DFT results

ordered In0.25Al0.25Ga0.5As0.75Sb0.25 (Cm) / DFT-LDA / ΔE_mix vs. Cm InGa3As3Sb and Cm InAl3As3Sb: 12.67 meV/atom